* one H atom on free-standing monolayer 1H-MoS2 with O in place of one S of the upper face, at the transition state for passing through: r2SCAN+rVV10 ω_max of the guest (harmonic, fixed sheet) 1659 cm-1, harmonic wavenumber ν̃ of the 2nd highest guest mode (rigid membrane) 911 cm-1, 3rd highest harmonic frequency of the guest with the sheet frozen, imaginary given as negative -330 cm-1
* single P atom on a pristine freestanding 1H-MoS2 monolayer, in the landing configuration: r2SCAN+rVV10 ω_max of the guest (harmonic, fixed sheet) 388 cm-1, harmonic wavenumber ν̃ of the 2nd highest guest mode (rigid membrane) 107 cm-1
* one H atom on free-standing monolayer 1H-WS2 with two S vacancies, one in each face and as close as they can be, where it lands: r2SCAN+rVV10 ω_max of the guest (harmonic, fixed sheet) 1211 cm-1, harmonic wavenumber ν̃ of the 2nd highest guest mode (rigid membrane) 1000 cm-1, 3rd highest harmonic vibrational frequency of the guest (sheet fixed) 816 cm-1